Computed values

trigonal SrRuOsO6 in No. 149; r2SCAN shifted to the HSE06 gap; linear absorption coefficient (direct transitions, 589 nm) 41 per μm
triclinic Mo(SO4)2 in No. 2; r2SCAN+U+rVV10 shifted to the HSE06 gap; linear absorption coefficient (direct transitions, 589 nm) 6.2 per μm
triclinic AuS2Cl2 in No. 2; r2SCAN+rVV10 shifted to the HSE06 gap; linear absorption coefficient (direct transitions, 589 nm) 33 per μm
monoclinic K2Li2SrF7 in No. 12; r2SCAN shifted to the HSE06 gap; linear absorption coefficient (direct transitions, 589 nm) 18 per μm
monoclinic FrCu2Cl6 in No. 12; r2SCAN+rVV10 shifted to the HSE06 gap; linear absorption coefficient (direct transitions, 589 nm) 27 per μm
Ba2Bi2O2Te3 in C2/m; r2SCAN+rVV10 shifted to the HSE06 gap; linear absorption coefficient (direct transitions, 589 nm) 18 per μm
tetragonal Rb4LiCu3F12 in No. 139; r2SCAN shifted to the HSE06 gap; linear absorption coefficient (direct transitions, 589 nm) 45 per μm
SnSe in Cmcm; r2SCAN+rVV10 shifted to the HSE06 gap; linear absorption coefficient (direct transitions, 589 nm) 7.5 per μm